DFT results

Compound & Theory & Remark & Result \\
\hline
interstitial H in amorphous In-Hf-Zn oxide (In:Hf:Zn = 3:1:2) & DFT-r2SCAN & a learned potential made the glass; not checked against measurements; the RPA puts such levels lower in energy; some of its traps are shallow in r2SCAN, and may ionise in a larger cell & standard deviation over samples of the +1/-1 transition level, between each charge's most stable site 0.20 eV \\
interstitial hydrogen in amorphous tin zinc oxide (Sn:Zn = 1:1) & DFT-r2SCAN & a learned potential made the glass; not checked against measurements; the RPA puts such levels lower in energy; some of its traps are shallow in r2SCAN, and may ionise in a larger cell & standard deviation over samples of the +1/-1 transition level, between each charge's most stable site 0.20 eV \\
amorphous indium gallium magnesium oxide (In:Ga:Mg = 1:1:1 in atomic ratio) with interstitial hydrogen & DD-PBE0 & a learned potential made the glass; not checked against measurements & sample-to-sample standard deviation of the transition level ε(+1/-1) between the lowest-energy sites of the respective charge states, with only the hydride counted at q = -1 0.14 eV; standard deviation over samples of the +1/-1 transition level, between each charge's most stable site 0.19 eV \\